Calculated properties

Task: estimate the SevenNet-l3i5 (machine-learned potential) result for CsKSnF$_6$ (P312).
Answer: shear modulus (Hill average) 6.83 GPa, Young's modulus (Hill average) 17.87 GPa, elastic constant C11 32.06 GPa, elastic constant C12 19.41 GPa, elastic constant C13 9.18 GPa and elastic constant C33 15.52 GPa

Q: What does PET-OMAD-S (machine-learned potential) give for Sc$_8$Ge$_2$N$_2$Se$_3$S (C2/m)?
A: The shear modulus (Hill average) is 67.20 GPa, the Young's modulus (Hill average) is 164.8 GPa, the Poisson's ratio (Hill average) is 0.226, the longitudinal speed of sound in a polycrystal is 6.288 km/s, the transverse speed of sound in a polycrystal is 3.741 km/s and the elastic Debye temperature is 476.5 K.

Q: What does PET-OMat-S (machine-learned potential) give for Zr$_2$NiAs$_2$ (P6$_3$/mmc)?
A: The shear modulus (Hill average) is 55.69 GPa, the Young's modulus (Hill average) is 146.0 GPa, the elastic constant C11 is 220.3 GPa, the elastic constant C12 is 109.2 GPa, the elastic constant C13 is 101.1 GPa and the elastic constant C33 is 135.7 GPa.

Task: estimate the PET-OMat-S (machine-learned potential) result for RhCuSn$_3$ (I4mm).
Answer: shear modulus (Hill average) 10.49 GPa, Young's modulus (Hill average) 29.85 GPa, elastic constant C11 94.30 GPa, elastic constant C12 63.88 GPa, elastic constant C13 45.83 GPa and elastic constant C33 87.32 GPa